DFT results

formula & case & theory & remark & result \\
\hline
amorphous SiO2 with 4.1 OH per nm² & etch step (*O)3Si(OH) + H2O(g) → (*O)2Si(OH)2 + *OH (H2O breaking the Si-O back bond, with a neighbouring group of the surface as the proton's relay), at the Si that starts bonded to O at 1.59, O at 1.62, O at 1.64 and O at 1.65 Å, whose 1.65 Å bond breaks, 1.45 nm² cell & r²SCAN+rVV10 & one patch of a glass that a learned potential made; one site of one small amorphous model; the surface is metastable, as it has a lower form & vibrational zero-point correction to ΔE‡ with respect to the pre-reaction adsorption complex -0.12 eV; vibrational zero-point correction to the saddle-point energy relative to the infinitely separated reactants -0.02 eV; ZPE correction to E_ads (before reaction) 0.1 eV; ZPE correction to ΔE_rxn (product relative to separated reactants) 0.06 eV \\
H-terminated Si(001)-(2×1) stepped surface whose SB step edges are rebonded & reaction BH3(g) + H* → BH2* + H2(g) (exchange with a surface group; the two bonds swap partners) at a surface Si atom that is rebonded to a step, cell cross-section 4.73 nm² parallel to the surface & r²SCAN+rVV10 & the saddle covers only a later part of the step & ΔE_ZPE of the intrinsic activation barrier (adsorbed state → TS) -0.14 eV; ZPE contribution to the saddle-point energy relative to the separated reactants -0.01 eV \\
Si0.5Ge0.5(100)(2×1) with one F per dimer atom & etch step F2(g) → F (on a further Si) + F (on its neighbour Ge and a further Si), with the surface's Ge-Si parted (the first reaction of F2 near the Ge-Ge back bond of (*Ge)2GeF2; once the site has reacted with 1 F2), simulation cell with a 1.22 nm² cross-section parallel to the surface & r²SCAN+rVV10 & one random arrangement of the alloy; the saddle may be that of another motion & change in zero-point energy from the adsorbed state to the transition state -0.01 eV; change in zero-point energy from the separated reactants to the transition state 0.01 eV \\
germanium (100)-(2×1) with a single chlorine on each dimer atom & etch step (*Ge)GeCl3 + Cl(g) → *Ge• + GeCl4(g) (Cl• breaking the last Ge-Ge back bond; once the site has reacted with 2 Cl2), simulation cell with a 1.28 nm² cross-section parallel to the surface & r²SCAN+rVV10 & includes the strain of a crowded layer & change in zero-point energy from the adsorbed state to the transition state -0.01 eV \\